* surface reaction NHNH_ads → NHN_ads + H_ads on single-crystal Ru(101̄1): harmonic transition-state theory on RPBE//rev-vdW-DF2 log10 k_fwd (s⁻¹) at 200 °C 4.3, log10 k_fwd (s⁻¹) at 300 °C 5.9, log10 k_fwd (s⁻¹) at 400 °C 7.0, log10 k_b (s⁻¹ per site, unit coverages) at 300 °C 3.7, log10 γ at 300 °C, γ = reaction probability per gas-surface collision 0.0
* amorphous InGaZnO₄ with a low mass density of 5.53 g cm⁻³, O atom (bonded to 2 Ga and 1 Zn; 3.26 Å from the defect) at interstitial H (charge -1; as a hydroxyl; nearest metals Ga at 2.3 Å, Zn at 2.6 Å, In at 2.8 Å, In at 2.8 Å and Zn at 2.9 Å): HSE06 on r²SCAN geometries (remark: such values missed their lab check; a learned potential made the glass; it may ionize in a larger cell; metals trap two of the electrons, and in HSE06 such forms are almost never as stable as charge +1; includes a lasting rearrangement of the glass) ¹⁷O NMR quadrupolar coupling parameter C_Q 5.62 MHz
* W(O)H + O channel of gas-phase WO₂H dissociation: B2GP-PLYP-D3(BJ)//ωB97X-D3(BJ) (remark: not checked against measurements) energy required to break the bond at T = 0 K 7.57 eV
* amorphous HfO₂ surface with an OH density of 6.7 nm⁻², reaction O-H* + Ru(EtCp)(dmpd) → O-Ru(EtCp)* + Hdmpd (Ru(EtCp)(dmpd) = (2,4-dimethylpentadienyl)(ethylcyclopentadienyl)ruthenium), A = 1.19 nm² per cell: HSE06-D3(BJ)//r²SCAN+rVV10 (remark: r2SCAN+rVV10 missed its lab check on barriers; one patch of a glass that a learned potential made) surface reaction barrier starting from the adsorbed state 1.55 eV, apparent activation energy relative to the separated reactants -0.09 eV
* gas-phase reaction CH2CHCCH → CH2CCCH + H: RPBE//PBE0-D3(BJ) ΔH_rxn at 298 K 371.5 kJ/mol
* Sn-doped polar orthorhombic HfO₂ (Pca2₁) with Sn on 6.25% of cation sites, (111) film with ε_xx = ε_yy = 0% in the film plane, one quasirandom Hf₃₀Sn₂O₆₄ supercell, monodomain, index 1 for the long axis, index 3 for the polarization direction relative to fluorite: r²SCAN+rVV10 (remark: not checked against measurements) elastic stiffness coefficient c44 (Voigt notation) 99 GPa, elastic stiffness coefficient c55 (Voigt notation) 94 GPa, elastic stiffness coefficient c66 (Voigt notation) 139 GPa
* WAl₁₂ (Im3̄, No. 204): optB88-vdW//rev-vdW-DF2 (remark: not checked against measurements) harmonic formation free energy at 200 °C -0.092 eV per atom, harmonic formation free energy at 300 °C -0.090 eV per atom, harmonic formation free energy at 400 °C -0.088 eV per atom
* aqueous cleavage of the Hf-O bond of Hf(OH)3-OY(OH)2(H2O) (a cluster model of doped or mixed HfO2) by acid hydrolysis with H3O⁺, reactants plus 3 explicit H2O, etchant conc. 1 M, hydrolysis route: PBE0-D3(BJ)/SMD//B3LYP-D4 (remark: this method missed its lab check; the metal has fewer neighbors than in many solids, so may react far more easily than its film; the metal may hold too few waters; ωB97M-V's barriers on metals are below measured ones; forms with a further bridge, which can be much lower, were left out) Gibbs energy of activation at 25 °C taken as the largest increase from the reactants or any preceding minimum 38.2 kJ/mol, log10 of the reaction rate per bond in 1/s from the Eyring equation at 25 °C with 1 M etchant 6.1
* gaseous BiF3: PBE0-D3(BJ) dipole moment of the molecule, μ 5.01 D, HOMO eigenvalue -10.14 eV, calculated E_LUMO − E_HOMO 8.35 eV, zero-point vibrational energy (ZPVE) 13.8 kJ/mol, standard molar entropy at 298 K 315 J/(mol K), harmonic frequency of the mode with the highest IR intensity 581 cm⁻¹
* the reaction SiH3F* → SiH3* + F* on Mo(111): r²SCAN+rVV10//rev-vdW-DF2 (remark: the same calculation in rev-vdW-DF2 missed its lab check; it probably has a faster way to split; DFT didn't follow the whole path) activation barrier relative to the adsorbed reactant 0.13 eV, transition-state energy referenced to the vapour-phase reactant -1.60 eV
* Al substituting for Hf paired with an O vacancy at the 180° domain wall on (010) in polar orthorhombic (Pca2₁) HfO₂, for a complex in the +1 charge state at (0, 0, 0) and (-0.25, -0.25, -0.25) of the nonpolar parent cell, one per 53 Å² of wall, 3-fold oxygen site, tetragonal distortion inverted, polar layers in registry, Pbca-like wall advancing as O moves through the cation plane: r²SCAN+rVV10 (remark: not checked against measurements) total barrier to moving the same area of domain wall with no defect present 0.826 eV
* La₂Zn₃Ge₆ (Cmcm, No. 63), at the r2SCAN equilibrium geometry, lattice constants ordered c < a < b: r²SCAN+SOC Fermi velocity averaged over the Fermi surface 5.02 ×10⁵ m/s